First-principles data

## monoclinic Ni₄AlGe₃ (Cm, No. 8), (100)-oriented surface, non-spin-polarized
DFT-r2SCAN results
surface energy γ: 1.26 J m⁻²

## cubic CrIn₄ (Im3̄m, No. 229)
DFT-r2SCAN results
calculated band gap Eg: 0.00 eV